Calculated properties

With our DFT code (r2SCAN), we obtain for a cubic GaN crystal with 10^16.5 magnesium atoms per cubic centimeter, grown at 1400 °C and anion share 1 in a hydrogen ambient of 10^−1 bar and subsequently heat-treated at 800 °C (remark: hydrogen from H2 or its compound with the anion, whichever gives it the lower chemical potential) a Fermi level E$_F$ at T = 300 K of 0.211 eV.
With r2SCAN+rVV10, against HSE06's band edges, we obtain for $\mathrm{H_{i}}$ in PbThSe$_3$ (Pnma) a defect donor level below the conduction band edge of 1.07 eV, an interstitial hydrogen acceptor energy E$_A$ − E$_V$ of 0.88 eV and a deepest defect transition level, from the nearer of the VBM and CBM of 0.88 eV.
With r2SCAN meta-GGA, we obtain for LaFeCoSi$_2$ (I$\bar{4}$m2) an E$_f$ of -0.55 eV atom⁻¹.
Calculations on CsLiSO4 (Pnma) with G₀W₀@r2SCAN yield a smallest direct quasiparticle gap from G0W0 on top of r2SCAN of 8.94 eV and an E$_g$,dir − E$_g$ (G0W0 on r2SCAN) of 0.00 eV.
Calculations on CsPb5F11 (Cm) (element: F, temperature: 800, vacancies: 0) with PET-MAD corrected by r2SCAN, by classical dynamics yield a log10 tracer self-diffusion coefficient of fluorine at 800 K with no defects introduced (DFT-corrected force-field MD, value or upper bound) of -4.63 cm²/s and a logarithm of the fluorine ion conductivity (or its upper limit) in the pristine crystal at 800 K of 0.46 log₁₀ of S/cm.
Calculations on Si: silicon with 1 N and 2 S added, and 4 Si removed, in charge state +1, structure f2cc5b with our DFT code (PBEsol) yield an energy difference ΔE with respect to the starting configuration of -0.49 eV.
Calculations on Tl$_2$SrXeS$_2$ (P3m1) with HSE06 hybrid DFT yield a calculated band-gap energy of 1.55 eV.
Calculations on ZnS$_2$ (P2$_1$2$_1$2$_1$) with r2SCAN meta-GGA yield a ρ of 3.28 g/cm³ and a cohesion energy of 2.91 eV atom⁻¹.
Calculations on the (001) PrFe$_2$P$_2$ surface (I4/mmm) with RPBE (remark: on the Pr side of (001), nearest to P) yield a RPBE energy of N$_2$ fragments coadsorbed on neighboring sites of -1.99 eV.
With HSE (33% exact exchange) defect and phase energies in mass action, we obtain for GaP with a GaAs content of 10%, doped with 10^19.6 Be atoms/cm³ and 10^19.5 Te atoms/cm³, after growth at 1000 °C with anion share 0.45 a log10 dopant solubility [cm^-3] of 19.91 and a chemical-potential supersaturation of -0.214 eV.
With VASP (PBEsol with hybrid band edges), we obtain for Cu2O, doped with 10^15 cm⁻³ Mg, grown at 600 °C with anion share 1 an E$_A$ − E$_V$ of 0.145 eV and a log₁₀(compensating charge density/cm⁻³) of 18.15.
Calculations on Mg$_3$PCl$_3$ (Pm$\bar{3}$m) with r2SCAN+rVV10 yield a static dielectric constant for point-charge screening of 13.3.
With r2SCAN meta-GGA, we obtain for the (111) YRh$_2$Sb surface (Fm$\bar{3}$m) a workfunction of 4.57 eV.
With VASP (PBEsol with hybrid band edges), we obtain for GaSe–50% InSe solid solution with 10^17.55 cm⁻³ Cd doping, grown at 650 °C (anion share 1) a log₁₀ of the hole density in cm⁻³ of 16.45, a log₁₀(compensating charge density/cm⁻³) of 17.25 and a chemical-potential supersaturation of 0.0829 eV.
Calculations on Ge_(1−x)Si_x (x = 25%) doped with 10^20.37 cm⁻³ In and grown at 425 °C with HSE (25% exact exchange in Si, 33% in Ge) defect energies with mass action (remark: in holes, at the solubility limit) yield a common logarithm of the doping limit per cubic centimetre of 17.36.
Calculations on chabazite-type SiO$_2$ at 1 bar and 290 K with PBE-D3(BJ) yield an excess energy over the quartz structure of 14.2 kJ/mol per T.